{"compound": "Nd5Bi4Te", "space_group": "I4/m", "method": "phonons alone in r2SCAN, at 300 K", "mean free path of electrons at 300 K [nm]": 13.3}
{"compound": "Ca3CdTe4", "space_group": "P-43m", "method": "a photodiode's simulation (drift-diffusion, with HSE06's gap and AMSET on r2SCAN's bands)", "quantum efficiency at 355 nm [%]": 100}
{"compound": "defect chalcopyrite ZnGa2Te4", "method": "DFT-r2SCAN", "lattice thermal conductivity in its best direction at 300 K by the Boltzmann equation in r2SCAN [W/(m K)]": 6.29}
{"compound": "WCo2B4", "space_group": "Immm", "method": "the RPA on formation and cohesion (on r2SCAN's orbitals)", "cohesive energy by the RPA [eV per atom]": 5.90}